{"compound": "Mo3BaO10", "space_group": "P2_1/c", "method": "r2SCAN shifted to the HSE06 gap", "n(589 nm) for E ⊥ bc": 2.24, "b-axis refractive index at 589 nm": 2.27, "n (E ∥ c, λ = 589 nm)": 2.32}
{"compound": "TlCrGe2Br8", "space_group": "P-3", "method": "r2SCAN+U+rVV10 shifted to the HSE06 gap", "ordinary refractive index at 589 nm": 2.39, "n (E ∥ c, λ = 589 nm)": 2.37}
{"compound": "Tb2SrS4", "space_group": "Pnma", "method": "r2SCAN shifted to the HSE06 gap", "refractive index along the a axis at 589 nm": 2.43, "b-axis refractive index at 589 nm": 2.49, "n (E ∥ c, λ = 589 nm)": 2.48}
{"compound": "Fe3CaSi4O12", "space_group": "C2", "method": "r2SCAN+U shifted to the HSE06 gap", "RI at 589 nm (vibration direction 18° from a)": 1.76, "b-axis refractive index at 589 nm": 1.77, "refractive index n for 589 nm light polarised at 34° to the c axis": 1.79}
{"compound": "Na2RbPS4", "space_group": "P-42_1c", "method": "r2SCAN+rVV10 shifted to the HSE06 gap", "ordinary refractive index at 589 nm": 2.05, "n (E ∥ c, λ = 589 nm)": 2.02}
{"compound": "AgPSe4", "space_group": "P-1", "method": "r2SCAN+rVV10 shifted to the HSE06 gap", "refractive index n for 589 nm light polarised at 34° to the c axis": 2.87, "n (λ = 589 nm, E at 22° to b)": 2.73, "RI at 589 nm (vibration direction 54° from a)": 3.42}
{"compound": "AlNaB14", "space_group": "Imma", "method": "r2SCAN shifted to the HSE06 gap", "refractive index along the a axis at 589 nm": 2.97, "b-axis refractive index at 589 nm": 2.98, "n (E ∥ c, λ = 589 nm)": 2.92}
{"compound": "Pb3CaS4", "space_group": "Cmmm", "method": "r2SCAN shifted to the HSE06 gap + spin-orbit coupling", "refractive index along the a axis at 589 nm": 3.84, "b-axis refractive index at 589 nm": 3.92, "n (E ∥ c, λ = 589 nm)": 3.81}
{"compound": "TmNaBr4", "space_group": "P2/m", "method": "r2SCAN+rVV10 shifted to the HSE06 gap", "RI at 589 nm (vibration direction 32° from a)": 1.82, "b-axis refractive index at 589 nm": 1.86, "refractive index n for 589 nm light polarised at 31° to the c axis": 1.88}
{"compound": "SrCaS2", "space_group": "P63/mmc", "method": "r2SCAN+rVV10 shifted to the HSE06 gap", "ordinary refractive index at 589 nm": 2.18, "n (E ∥ c, λ = 589 nm)": 2.23}
{"compound": "ZnAg4F6", "space_group": "P4/mnc", "method": "r2SCAN shifted to the HSE06 gap", "ordinary refractive index at 589 nm": 1.82, "n (E ∥ c, λ = 589 nm)": 1.79}
{"compound": "CsIrTeO6", "space_group": "Imma", "method": "r2SCAN shifted to the HSE06 gap", "refractive index along the a axis at 589 nm": 3.60, "b-axis refractive index at 589 nm": 2.20, "n (E ∥ c, λ = 589 nm)": 2.27}